Simulation summary

Crystal, Case, Theory, Remark, Result
"SiO2(101) (α-cristobalite, single SiOH: 4.9 nm⁻²)", "C atom (in C2H7HfO3; bonded to 3 H and O; one of 2 alike) of the adsorbed product of the step O-Hf(OMe)3* + H2O → O-Hf(OH)(OMe)2* + MeOH (earlier: Hf(OMe)4 monomer binds at O-H and loses OMe as MeOH), coverage 0.61 per nm²", HSE06 ΔSCF on r²SCAN+rVV10 geometries, "its lab check passed, but had no case like this; the product may have lower forms", "core-level C 1s binding energy (from the vacuum level of the adsorbate-free surface, calibrated to one measured line) 291.94 eV"
bare Ru(0001), "C atom (in C5O5W; bonded to O and W; one of 3 alike) of reacted W(CO)6 (split into C5O5W (on Ru) and CO (on Ru)), coverage 0.99 per nm²", PBEsol ΔSCF on r²SCAN+rVV10 geometries, "its lab check passed, but had no case like this; other products may be lower", "core-level C 1s binding energy (from the Fermi level, calibrated to one measured line) 285.73 eV"